bare Co(0001), adsorbed product of the step BCl3 → BCl2* + Cl*, coverage 1.19 per nm² by r²SCAN on r²SCAN+rVV10 geometries (remark: the product may have lower forms) -> work function after adsorption 4.89 eV
2H-MoS2 (P63/mmc) with F on 2.08% of the S sites (7.7×10²⁰ cm⁻³), bulk layered crystal, periodic array of neutral dopants, at the undoped r2SCAN+rVV10 lattice, site symmetry m, no spin-orbit coupling by r²SCAN on r²SCAN+rVV10 geometries (remark: not checked against measurements; another form is close in energy, and other methods may prefer it) -> doping-induced shift of the lowest sublevel of the split conduction band edge (majority spin) -0.089 eV, majority-spin spectral weight of the lowest CBM sublevel 23 %, majority-spin energy shift due to doping of the second-lowest-lying level of the split conduction band bottom 0.013 eV, percentage spectral weight of the second-lowest split CBM level, majority-spin channel 62 %, majority-spin shift of the third-lowest conduction-band-edge sublevel upon doping 0.166 eV, w_3 of the split conduction band minimum (majority spin) 8 %
aqueous reaction Br2 + Si2H6 → SiH3Br + SiH3Br, 1 molar in pure water, molecules treated as undissociated, explicit solvent omitted by LC-ωPBE-D3(BJ)/SMD//B3LYP-D4 (remark: checked against only a few measurements) -> ΔG at 25 °C -274.3 kJ mol⁻¹
reaction Ir(C2H4)2(acac)* → Ir(CH3C(O)CC(CH3)O)(C2H4)2* + H* on Ir(211) precovered with 7.7 NH per nm², 1.82 nm² cell, acac: acetylacetonate by rev-vdW-DF2 (remark: this method missed its lab check on clean surfaces' barriers; the barrier may be far too high, as the path may not begin at the reactant's lowest pose; it binds differently on the clean surface) -> transition-state destabilisation relative to the clean surface, both energies referenced to the gas (positive = less stable) 2.72 eV
bare monoclinic HfO2(001), Cl atom (bonded to 2 Hf of the surface) of reacted AlCl3 (split into AlCl2 (on Hf and O) and Cl (on Hf)), coverage 0.95 per nm² by PBEsol ΔSCF on r²SCAN+rVV10 geometries (remark: its lab check passed, but had no case like this; the surface is metastable, as it has a lower form; other products may be lower) -> E_B(Cl 2p3/2) (adsorbate-free surface E_vac = 0, calibrated to one experimental line) 204.84 eV
amorphous HfO2 on amorphous InGaZnO4, Hf atom (bonded to 5 O at 2.05 to 2.12 Å; 2.1 Å from the defect's centre; 1.3 Å into the amorphous HfO2 from the interface) at an O vacancy (charge 0; 1.8 Å into the amorphous HfO2 from the interface) in a stack by r²SCAN ΔSCF on HSE06 geometries (remark: atoms' shifts narrowly missed their lab check; one small model of the interface; this charge may be bound only by the small cell; the frozen core made Hf's shifts 21% too large in test molecules) -> Hf 4f CLS vs. mean BE inside defect-free a-HfO₂ -0.57 eV
reaction 1/2 [ScI3]2(g) + 5/2 SiH3CH3(g) → ScSi(s) + 3/2 SiI2(g) + 5/2 H2(g) + 5/2 CH4(g) by ωB97M-V with measured sublimation enthalpies and rev-vdW-DF2's formation energy of the solid (remark: this method missed its lab check) -> ΔH(298 K) of reaction 2.52 eV
Au_2/1T-SnS₂ (monolayer), adsorbed without reacting with the surface by HSE06+D3(BJ)//r²SCAN+rVV10 (remark: the same calculation in r2SCAN+rVV10 missed its lab check) -> energy of the non-flat (heaped or upright) geometry referenced to the flat-lying geometry -0.10 eV